With EAM (force field), we obtain for TaCo2Al5 [I4/mmm] (remark: doubtful: it relaxed to a cell whose proportions differ from the given one's by over 8%) a shear modulus (VRH average) of 29.54 GPa, a polycrystalline Young's modulus (Hill) of 82.01 GPa, a c11 of 150.7 GPa, a c12 of 129.1 GPa, a c13 of 115.8 GPa and a c33 of 117.8 GPa.
Calculations on TaWCr4 [F-43m] with LDA yield a density of states N(E) averaged over approximately E_F ± 0.4 eV of 1.279 states/eV per atom.
Calculations on the (10-10) surface of Zr3Ir2RhAl3 [P-62m] (12.2 Å film) with HSE06 yield a theoretical bandgap of 0.0 eV.
Calculations on a neutral missing La atom (next to 1 Ir, 2 Pd and 3 Te) in La4IrPdTe2 [P2/m] (32-atom cell) with PBEsol yield a density of states N(E) averaged over approximately E_F ± 0.4 eV of 0.603 states/eV per atom.
With HSE03, we obtain for NbSnTeS2Se [Cm] a theoretical bandgap of 0.0 eV.
Calculations on Pt3Cu2In [C2/m] with HSE12s yield a density of states N(E) averaged over approximately E_F ± 0.4 eV of 0.252 states/eV per atom.
With HSE06, we obtain for Sc3Hf5N8 [R-3m] a density of states N(E) averaged over approximately E_F ± 0.4 eV of 0.215 states/eV per atom.
Calculations on a Sb-for-Ge substitution (next to 3 Ge and 1 Si) in GeSi3 [Pm] (1 in 8) with WC (remark: doubtful: it includes the strain energy of another functional's geometry) yield an energy of substitution of 0.8 eV.